First-principles data

Calculations on a Zn atom (bonded to 4 O; to 3 O without the defect; 3.67 Å from the defect) at an O vacancy (charge +2; the missing O was bonded to 2 In, 1 Ga and 1 Zn; nearest metals Ga at 2.2 Å, In at 2.3 Å, In at 2.6 Å, Zn at 3.7 Å and Zn at 3.7 Å) in low-density amorphous structure of InGaZnO4 at 5.53 grams per cubic centimetre with DFT (r2SCAN) (remark: not checked against measurements; a learned potential made the glass; includes a lasting rearrangement of the glass; without the cell's charged background, about 0.2 eV higher per unit of positive charge; with the core hole its sign may differ) yield an initial-state Zn 1s core-level shift (CLS) from the mean Zn binding energy in the defect-free film of 0.17 eV and a Zn 1s BE shift (initial state only, same atom, defective minus pristine) of -0.88 eV.